Formula; System; Theory; Remark; ETS relative to the separated reactants [eV]; Transition-state energy relative to the adsorbed state [eV]
bare TiN(100); "reaction [C7H6O]* + Ru(tmm)(CO)3 → [C7H6O]Ru(tmm)(CO)2* + CO (Ru(tmm)(CO)3 = tricarbonyl(trimethylenemethane)ruthenium) at a full inhibitor layer of benzaldehyde (bound by benzaldehyde → benzaldehyde*; 2.2 per nm²), less one molecule per cell,, 1.78 nm² cell"; r2SCAN+rVV10; "not checked against measurements; from a constrained structure, not a true saddle"; 0.47; 1.50